Simulation summary

Within r2SCAN+rVV10, the ligand transfer O* + Htfac → O-H* + tfac* (tfac = trifluoroacetylacetonate), which hands tfac to a top Mo atom (originally bonded to 6 O) on bare (010) surface of α-MoO3 (1.29 nm^2 surface supercell) (remark: the slab may be too thin) is found to have a length of the O–Mo bond formed in the reaction, in the product geometry of 2.13 Å and a length of the H–O bond formed in the reaction, in the product geometry of 0.97 Å.